Computed values

ZrHfO4 in I-4m2 / GGA-PBE (remark: doubtful) / hole mass (harmonic mean over directions) 1.160 m_e